Simulation summary

- trimethylsilylated α-cristobalite SiO2(101) with 2.4 OSiMe3 and 2.4 OH per nm², etch step (*O)Si(CH3)3 + HI(g) → (*O)SiI(CH3)2 + CH4(g) (HI replacing CH3), surface unit cell of 1.63 nm²: ωB97M-V//r²SCAN+rVV10 with a CCSD(T) cluster correction (remark: not checked against measurements) adsorption energy of the unreacted molecule (negative = exothermic) -0.18 eV, reaction energy at infinite separation of both reactants and products -1.00 eV, reaction energy from the separated reactants to the adsorbed products, before desorption -1.22 eV, desorption energy (E_des) of the gas-phase product 0.22 eV
- otherwise H-covered Si(001)-2×1 with rebonded SB steps, reaction SiH3Cl(g) → SiH3* + Cl* (dissociative adsorption) at two neighbouring rebonded atoms at a step's foot (bare Si and bare Si), 4.73 nm² cell: rev-vdW-DF2//r²SCAN+rVV10 (remark: not checked against measurements) precursor-state adsorption energy before reaction (negative = bound) -0.31 eV, product energy referenced to the separated reactants -2.57 eV
- hydroxylated wurtzite ZnO(0001) (5.6 bridging OH nm⁻²), reaction O-ZnEt* + OH → O-Zn(OH)* + Et (ligand's substitution by a radical; following O-H* + ZnEt2 → O-ZnEt* + C2H6; the grafted Zn is bonded to one O and one OH of the surface), surface cell area 1.08 nm²: r²SCAN+rVV10 (remark: not checked against measurements; the polar slab has an unscreened field; the surface has already gained unpaired spins) precursor-state adsorption energy before reaction (negative = bound) -2.44 eV
- otherwise H-terminated 4H-SiC(0001) with bilayer steps, reaction SiHCl(g) → SiHCl* (addition to dangling bonds; the Si atom bridges the two sites) at two neighbouring atoms of a step's edge (bare C and bare C), surface cell area 2.62 nm²: r²SCAN+rVV10 (remark: not checked against measurements; one of the step's bonds has already formed) precursor-state adsorption energy before reaction (negative = bound) -3.32 eV
- bare a-InGaZnO4, etch step HF(g) → F (on 1 Ga) + H (on 1 O) (HF splitting its H-F bond, starting over Ga and O), surface unit cell of 1.16 nm²: r²SCAN+rVV10 (remark: not checked against measurements; one patch of a glass that a learned potential made) adsorption energy of the unreacted molecule (negative = exothermic) -0.58 eV, energy of reaction, separated reactants to product -1.83 eV
- hydroxylated (-111) surface of monoclinic HfO2, bearing 2.3 terminal and 2.3 bridging OH groups per square nanometre, reaction O-H* + Ta(NtBu)(NEt2)3 → O-Ta(NtBu)(NEt2)2* + HNEt2 (first ligand exchange), surface cell area 1.31 nm²: HSE06-D3(BJ)//r²SCAN+rVV10 (remark: not checked against measurements) precursor-state adsorption energy before reaction (negative = bound) -2.15 eV, E_rxn (separated products vs. separated reactants) -0.98 eV, reaction energy for the lowest-energy site found, between separated reactants and separated products -2.96 eV, reaction energy from separated reactants to adsorbed products, before desorption -2.07 eV, E_des of the gaseous product 1.10 eV
- clean GaAs(110) surface, reaction AsH3(g) → AsH2* + H* (dissociative adsorption; AsH2 goes to the Ga atom and H to the As atom) at two bonded surface atoms (bare Ga and bare As), surface cell area 1.35 nm²: ωB97M-V//r²SCAN+rVV10 (remark: not checked against measurements) precursor-state adsorption energy before reaction (negative = bound) -0.67 eV, product energy referenced to the separated reactants -0.73 eV
- clean (010) facet of α-MoO3, ligand transfer O* + Hhfac → O-H* + hfac*, which hands hfac to a top Mo atom (originally bonded to 6 O), surface unit cell of 1.29 nm²: rev-vdW-DF2//r²SCAN+rVV10 (remark: not checked against measurements; the slab may be too thin) adsorption energy of the unreacted molecule (negative = exothermic) -0.30 eV
- beta-Si3N4 (10-10) surface, 4.5 NH2/nm² + 4.5 NH/nm², reaction N-H* + HfCl4 → N-HfCl3* + HCl (first ligand exchange), surface cell area 1.32 nm²: rev-vdW-DF2//r²SCAN+rVV10 (remark: not checked against measurements) precursor-state adsorption energy before reaction (negative = bound) -1.86 eV, E_rxn (separated products vs. separated reactants) -0.42 eV, reaction energy for the lowest-energy site found, between separated reactants and separated products -0.62 eV, reaction energy from separated reactants to adsorbed products, before desorption -1.81 eV, E_des of the gaseous product 1.39 eV
- H-Ge(110) surface with each top Ge atom singly terminated, etch step (*Ge)(*GeH)2GeH + HBr(g) → (*Ge)(*GeH)GeHBr + *GeH2 (HBr breaking the Ge-Ge chain bond), 1.36 nm² supercell: HSE06-D3(BJ)//r²SCAN+rVV10 (remark: not checked against measurements) adsorption energy of the pre-reaction complex (negative if exothermic) -0.21 eV, relative energy of the product (separated reactants = 0) 0.19 eV
- Si(001)-(2×1)-Cl surface, reaction GeCl2(g) + Cl* → GeCl3* (insertion in a surface bond) at a surface Ge atom next to Ge, surface cell area 2.36 nm²: ωB97M-V//r²SCAN+rVV10 (remark: not checked against measurements) precursor-state adsorption energy before reaction (negative = bound) -0.40 eV, product energy referenced to the separated reactants -0.67 eV
- bare a-Al2O3, ligand transfer O* + Hhfac → O-H* + hfac*, which hands hfac to a top Al atom (originally bonded to 3 O), surface unit cell of 1.11 nm²: rev-vdW-DF2//r²SCAN+rVV10 (remark: not checked against measurements; one patch of a glass that a learned potential made) adsorption energy of the unreacted molecule (negative = exothermic) -1.22 eV, energy of reaction, separated reactants to product -2.52 eV, reaction energy (from the separated reactants to the product, in the surface's lowest form found) -2.87 eV